Computed values

According to r²SCAN, Ag2Cs3F9In in P-3m1 has a N(EF) of 0.18 per eV per atom.

At the r²SCAN level, B6Nb2V in P6/mmm shows a N(EF) of 0.35 per eV per atom.

At the r²SCAN level, La2PtZnIn in P21/m shows a N(EF) of 0.56 per eV per atom.

According to r²SCAN, Mg8Sb in I4/mmm has a N(EF) of 0.40 per eV per atom.

According to r²SCAN, Au2Co2Zr7 in Imm2 has a N(EF) of 0.78 per eV per atom.

According to r²SCAN, C4NiS8Ta8 in R-3m has a N(EF) of 0.21 per eV per atom.

According to r²SCAN, Hf4RhZn3 in P4/mmm has a N(EF) of 0.38 per eV per atom.

At the r²SCAN level, Co13Ni16 in I-43m shows a N(EF) of 0.83 per eV per atom.

According to r²SCAN, Ir4Ti4Zr5 in I4/m has a N(EF) of 0.71 per eV per atom.

According to r²SCAN, Au4In4Sr3 in Immm has a N(EF) of 0.36 per eV per atom.

At the r²SCAN+U level, Ag3NiO8P2 in C2/m shows a N(EF) of 0.26 per eV per atom.

At the r²SCAN level, Sr2Co2Ge2C in C2/m shows a N(EF) of 0.47 per eV per atom.

At the r²SCAN level, Ag2Ga5Zn4 in C2/m shows a N(EF) of 0.27 per eV per atom.

According to r²SCAN, AgCu3 in C2/c has a N(EF) of 0.27 per eV per atom.

According to r²SCAN+rVV10, TaTe4Ti in P2/m has a N(EF) of 0.53 per eV per atom.

At the r²SCAN level, ordered Mg0.8Zn0.2Ag in P4/mmm shows a N(EF) of 0.26 per eV per atom.

According to r²SCAN, Al2GaTa in I4/mmm has a N(EF) of 0.13 per eV per atom.

According to r²SCAN, CP2Sc4 in Pbam has a N(EF) of 0.58 per eV per atom.

At the r²SCAN level, TiTaCo in Fddd shows a N(EF) of 0.96 per eV per atom.

According to r²SCAN, AlPd8Te2 in C2/m has a N(EF) of 0.36 per eV per atom.

At the r²SCAN level, AgCa2Pt in P2_1/m shows a N(EF) of 0.35 per eV per atom.

According to r²SCAN, CaZn17Zr in R3m has a N(EF) of 0.23 per eV per atom.

According to r²SCAN, CoCuGa2 in P4/mmm has a N(EF) of 0.24 per eV per atom.

According to r²SCAN, CaGaSn in P3m1 has a N(EF) of 0.34 per eV per atom.

At the r²SCAN level, BiRhY4 in P2_1/m shows a N(EF) of 0.72 per eV per atom.

According to r²SCAN+rVV10, AsBa2Sb2Sc2 in I4/mmm has a N(EF) of 0.84 per eV per atom.

At the r²SCAN level, Fe6Ge4Li in R-3m shows a N(EF) of 0.34 per eV per atom.

According to r²SCAN, As3GeLa2Pt4 in P-4m2 has a N(EF) of 0.37 per eV per atom.

At the r²SCAN+rVV10 level, AsTe in I4/mmm shows a N(EF) of 0.31 per eV per atom.

According to r²SCAN, Y2Zn5Al3 in Ibam has a N(EF) of 0.33 per eV per atom.

At the r²SCAN level, InMg2Pd5Si2 in P4/mbm shows a N(EF) of 0.32 per eV per atom.

At the r²SCAN level, Au2Ba3Ga4 in C2/m shows a N(EF) of 0.54 per eV per atom.